{"formula": "PdNi3Ge4", "sg": "Pm", "xc": "SevenNet-0 (machine-learned potential)", "ΔEf [eV per atom]": -0.3}
{"formula": "Pb3GeSn2", "sg": "Cm", "xc": "RPBE", "remark": "doubtful: it includes the strain energy of another functional's geometry", "ΔEf [eV per atom]": 0.2}